{"compound": "ZrFeNi6", "space_group": "P4/mmm", "method": "EAM (force field)", "remark": "without LO-TO splitting", "highest zone-center phonon frequency [cm-1]": 333}